When cubic Sc6Sn2O(111) surface [Fm-3m] (15.3 Å film) is calculated with DFT (LDA), the work function is 3.51 eV.